DFT results

O-covered TiN(111) (1 ML O in the sites the next N layer would occupy), 1/3 of the O carrying H, reaction C5H13O2Si* + H2 → C5H14O2Si + H* at a full inhibitor layer of trimethoxy(propyl)silane (bound by Si(nPr)(OMe)3 + H* → SiC5H13O2* + CH4O; 1.8 per nm²), 1.62 nm² supercell; optB88-vdW//r²SCAN+rVV10 (remark: r2SCAN+rVV10 missed its lab check on layers' densities and losses); reaction energy with the products still adsorbed, referenced to the separated reactants 1.16 eV; ΔE, separated reactants → separated products 2.44 eV; E_des of the gaseous product 1.27 eV
bare W(110), reaction Hf(NMe2)4 → C8H23HfN4* + H* (by C-H scission; Hf(NMe2)4 = tetrakis(dimethylamido)hafnium) at a full inhibitor layer of octylphosphonic acid (bound by OctPO3H2 → PC8H18O3* + ½ H2; 5.4 per nm²), 1.48 nm² cell, gas at 10 Pa; transition-state theory on r²SCAN+rVV10 (remark: not checked against measurements; a surface atom is drawn up, over an unknown barrier; from a constrained structure, not a true saddle; its electronic state is in doubt; the final products' energy is unknown; with estimated vibrations); log10 of the net turnover frequency in s⁻¹ at 150 °C, neglecting competing reactions -154.5; log10 of the net turnover frequency in s⁻¹ at 250 °C, neglecting competing reactions -126.2; log10 of the net turnover frequency in s⁻¹ at 350 °C, neglecting competing reactions -107.0
Ru(0001) (clean surface), reaction [C7H5O2]* + Ru(tmm)(CO)3 → [C7H5O2]Ru(tmm)(CO)2* + CO (Ru(tmm)(CO)3 = tricarbonyl(trimethylenemethane)ruthenium) at a full inhibitor layer of benzoic acid (bound by PhCOOH → C7H5O2* + ½ H2; 1.9 per nm²), supercell area 1.57 nm², p_gas = 10 Pa; transition-state theory on r²SCAN+rVV10 (remark: not checked against measurements; an unconfirmed saddle; with estimated vibrations); log10 of the net turnover frequency in s⁻¹ at 150 °C, neglecting competing reactions -15.5; log10 of the net turnover frequency in s⁻¹ at 250 °C, neglecting competing reactions -12.8; log10 of the net turnover frequency in s⁻¹ at 350 °C, neglecting competing reactions -10.9
amorphous SiO₂ film surface with an areal OH density of 4.1/nm², reaction O-[C3H9Si]* + Si(NCO)4 → O-Si(NCO)3* + [C3H9Si]NCO at a full inhibitor layer of (dimethylamino)trimethylsilane (bound by SiMe3(NMe2) + H* → SiC3H9* + C2H7N; 2.8 per nm²), 1.45 nm² supercell; r²SCAN+rVV10 (remark: an unconfirmed saddle; one patch of a glass that a learned potential made; the slab has a lower form); shorter reacting Si–N bond distance at the saddle point 1.77 Å; d_long(Si-N) of the reacting pairs at the TS 2.24 Å; shorter reacting Si–O bond distance at the saddle point 1.95 Å; d_long(Si-O) of the reacting pairs at the TS 1.95 Å
amorphous HfO₂ film surface with an areal OH density of 6.7/nm², (cyclopentadienyl)tris(dimethylamido)zirconium adsorbed on a full inhibitor layer of (dimethylamino)trimethylsilane (bound by SiMe3(NMe2) + H* → SiC3H9* + C2H7N; 2.5 per nm²), less one molecule per cell,, supercell area 1.19 nm², p_gas = 10 Pa; transition-state theory on ωB97M-V//r²SCAN+rVV10 (remark: not checked against measurements; one patch of a glass that a learned potential made; with estimated vibrations); log10 of the equilibrium site occupancy (fraction of sites) by the intact molecule at 250 °C, neglecting reactions -3.5
wurtzite CoO(0001) with 5.7 bridging OH per nm² (a model of cobalt's native oxide), reaction O-H* + Ru(tmm)(CO)3 → O-Ru(CO)3(tmm·H)* (Ru(tmm)(CO)3 = tricarbonyl(trimethylenemethane)ruthenium) at a full inhibitor layer of aniline (bound by aniline + OH* → C6H6N* + H2O; 3.6 per nm²), less one molecule per cell,, 1.40 nm² cell, gas at 10 Pa; transition-state theory on rev-vdW-DF2//r²SCAN+rVV10 (remark: not checked against measurements; a higher saddle may lie on the way; an unconfirmed saddle; its electronic state is in doubt; other bonds change too; the product can fall back, so it assumes a further step that takes 1 s; this method nearly closes the oxide's gap; with estimated vibrations); log10 of the net turnover frequency in s⁻¹ at 150 °C, neglecting competing reactions -15.7; log10 of the net turnover frequency in s⁻¹ at 250 °C, neglecting competing reactions -15.4; log10 of the net turnover frequency in s⁻¹ at 350 °C, neglecting competing reactions -15.1
Mo(110) (clean surface), reaction C4H10O3P* + H2 → BuPO3H2 + H* at a full inhibitor layer of butylphosphonic acid (bound by BuPO3H2 → PC4H10O3* + ½ H2; 5.9 per nm²), 1.54 nm² supercell; optB88-vdW//r²SCAN+rVV10 (remark: r2SCAN+rVV10 missed its lab check on layers' densities and losses; a higher saddle may lie on the way; a lower path may exist; other bonds change too); ETS relative to the separated reactants 1.25 eV; largest Ea from a path minimum 1.42 eV
Cu(111) (clean surface), reaction NiCp2 → C10H9Ni* + H* (by C-H scission; NiCp2 = bis(cyclopentadienyl)nickel) at a full inhibitor layer of aniline (bound by aniline → C6H6N* + ½ H2; 5.4 per nm²), less one molecule per cell,, supercell area 1.48 nm², p_gas = 10 Pa; transition-state theory on rev-vdW-DF2//r²SCAN+rVV10 (remark: not checked against measurements; assumes that the H is carried off; with estimated vibrations); log10 of the net turnover frequency in s⁻¹ at 150 °C, neglecting competing reactions -30.0; log10 of the net turnover frequency in s⁻¹ at 250 °C, neglecting competing reactions -24.2; log10 of the net turnover frequency in s⁻¹ at 350 °C, neglecting competing reactions -20.2
NH₂/NH-terminated amorphous Si₃N₄ (4.3 NH₂/nm², 4.3 NH/nm²), reaction N-H* + HfCl4 → N-HfCl3* + HCl at a full inhibitor layer of (3-aminopropyl)triethoxysilane (bound by APTES → SiC9H22NO3* + H*; 1.7 per nm²), less one molecule per cell,, 1.16 nm² supercell; r²SCAN+rVV10 (remark: an unconfirmed saddle; one patch of a glass that a learned potential made; the slab has a lower form); transition-state Bader charge of the reacting H atom 0.35 e; transition-state Bader charge of the reacting Hf atom 2.47 e; transition-state Bader charge of the reacting Cl atom -0.36 e
amorphous Al₂O₃ film surface with an areal OH density of 7.2/nm², reaction C8H11O2Si* + H2 → C8H12O2Si + H* at a full inhibitor layer of trimethoxy(phenyl)silane (bound by SiPh(OMe)3 + H* → SiC8H11O2* + CH4O; 1.8 per nm²), 1.11 nm² supercell; HSE06-D3(BJ)//r²SCAN+rVV10 (remark: r2SCAN+rVV10 missed its lab check on layers' densities and losses; a higher saddle may lie on the way; one patch of a glass that a learned potential made; the slab has a lower form); activation barrier from the adsorbed state 2.01 eV; ETS relative to the separated reactants 1.90 eV